Simulation summary

Formula & Symmetry & Theory & Result \\
\hline
hexagonal BaSrNi$_{4}$Sn$_{2}$ & P$\bar{6}$m2, #187 & r²SCAN & Sn 5p orbital occupancy per atom 3.5; centre of gravity of the occupied Sn 5p states with respect to the Fermi energy -3.02 eV \\
orthorhombic strontium orthogermanate (Sr$_{2}$GeO$_{4}$) & Pna2$_{1}$, #33 & r²SCAN & Ge 4s orbital occupancy per atom 0.5; VBM-referenced center of mass of the occupied Ge 4s partial DOS -6.00 eV; Ge 4p orbital occupancy per atom 1.0; VBM-referenced center of mass of the occupied Ge 4p partial DOS -3.21 eV; O 2p orbital occupancy per atom 5.2; VBM-referenced center of mass of the occupied O 2p partial DOS -1.53 eV \\